Computed values

Crystal & Case & Functional & Remark & Result \\
\hline
the reaction CH3CH(CH3)OH* → CH3CH(CH3)O* + H* on Mo(110) precovered with 10.7 CO per nm² & 1.12 nm² cell & rev-vdW-DF2 & this method missed its lab check on clean surfaces' barriers & activation energy from the adsorbed reactant 0.86 eV; apparent activation barrier, referenced to the gas-phase reactant 0.62 eV \\
elementary step CH$_3$OH* → CH$_2$OH* + H* on Rh(111) precovered with 1.9 cyclopentadienyl groups per nm² & in-plane cell area 1.57 nm² & r2SCAN+rVV10//rev-vdW-DF2 & the same calculation in rev-vdW-DF2 missed its lab check on clean surfaces' barriers; the slab's lower magnetic state isn't used & activation energy from the adsorbed reactant 0.60 eV; reverse barrier referenced to the products adsorbed separately 0.86 eV \\
the reaction cyclo[C(O)CCHCHCHCH]* → cyclo[C(O)CCCHCHCH]* + H* on Ir(100) & - & RPBE//rev-vdW-DF2 & - & activation energy from the adsorbed reactant 0.49 eV \\
formation of SiHI$_2$* and H* from SiH$_2$I$_2$* on the Ni/Si-terminated NiSi(111) slab with Cl preadsorbed at an areal density of 6.9 nm⁻² & in-plane cell area 1.16 nm² & rev-vdW-DF2 & this method missed its lab check on clean surfaces' barriers; it may split as it lands & activation energy from the adsorbed reactant 0.80 eV \\